crystal	space group	system	functional	E_form [eV]
In4GeS3	I4/mmm, #139	neutral vacancy on the In sublattice (V_In) (next to 1 Ge and 5 S), 32-atom supercell, elemental reference states	PBEsol	0.5
Ba2ZnIn3Ga4	P-4m2, #115	neutral vacancy on the Ga sublattice (V_Ga) (site 3 of 3), 30-atom supercell, elemental reference states	PET-OMat-S (machine-learned potential)	0.9